Simulation summary

Compound; Case; Method; Remark; Result
crystalline SiGe (F-43m) containing 6.25 In_Si impurities per hundred Si sites (1.5×10²¹ cm⁻³); ordered alloy, periodic array of neutral dopants, at the undoped r2SCAN lattice, no spin-orbit coupling; HSE06 on r2SCAN geometries; "this method missed its lab check; the mass is rough, as the band is strongly mixed"; "optical effective mass of the valence-band holes 0.353 mₑ; ħω_p 2.39 eV"
zinc-blende gallium(III) arsenide; point defect Mg_{i}, in the lowest form on its migration path; r²SCAN; "a rival form or path lies close; this method missed its lab check"; principal value of the isotropic elastic dipole tensor, P, for q = +2 and EF = E_VBM (positive = expansive) 9.8 eV
amorphous Ta2O5 with 4.7 OH per nm²; "MoO2Cl2 adsorbed on a full inhibitor layer of trimethoxy(propyl)silane (bound by Si(nPr)(OMe)3 + H* → SiC5H13O2* + CH4O; 1.6 per nm²), 1.27 nm² cell"; r2SCAN+rVV10; "not checked against measurements; one patch of a glass that a learned potential made; the slab has a lower form"; molecular adsorption energy (negative if bound) -0.98 eV
hydroxylated β-Ga2O3(010) (starting terminal/bridging OH = 5.8/5.8 nm⁻²) with Br substituting for OH at a coverage of 5.8 Br nm⁻²; 1.37 nm² cell; r2SCAN+rVV10; -; change in vacuum level on surface modification, aligned to the potential in the slab interior 1.15 eV
monoclinic hafnium dioxide; Si_{Hf}-N_{i} complex, charge 0, spin 1/2, about C1 symmetry, nucleus: O with 1 Si at 1.68 Å and 2 Hf at 2.14 to 2.20 Å, 2.68 Å from the atom with the most spin; HSE; this charge is never the stable one; "¹⁷O isotropic hyperfine coupling constant -4.25 MHz; axial component of the ¹⁷O hyperfine tensor, (A∥ − A_iso)/2 -2.33 MHz; quadrupolar coupling constant χ of oxygen-17 -3.73 MHz; electric field gradient asymmetry parameter 0.70; atomic spin population (Voronoi partitioning) 0.012 electrons; s-orbital spin population in the atom's PAW sphere 0.001 electrons"
rock salt-type Ga0.75Sc0.25N:La (4.17% of cations); stress-free, one quasi-random Ga34Sc12La2N48 cell; r2SCAN+rVV10; this method missed its lab check; total energy difference with respect to the wurtzite phase 482.1 meV per formula unit
breaking of the silicon-silicon bond in SiH(SiH3)(OH)-SiH3 (a molecular model of silicon) by the F⁻ ion in water; 3 further explicit waters, etchant at 1 mol/L, associative path; ωB97M-V/SMD//B3LYP-D4; "this method missed its lab check; no saddle was found, so a constrained structure stands in for it"; ΔG‡ of TS2 (Si–Si scission, 25 °C) measured from the separated reactants 54.7 kJ/mol
shorted capacitor of wurtzite Al0.67Sc0.33N (0001) on Pt(111) and under Ti-ended TiN(111); 8 cation planes thick, ordered alloy with zigzag chains of the rarer cation, fcc Pt and rock-salt TiN strained to fit the film, abrupt single-domain model, at the top electrode; spin-polarized r2SCAN+rVV10 on geometries relaxed without spin; "the same calculation in r2SCAN+rVV10 missed its lab check; the top electrode is strained by up to 5.6%; includes any change in the interface's bonding"; change in electron Schottky barrier height on polarization reversal (P away from minus toward the electrode) -1.04 eV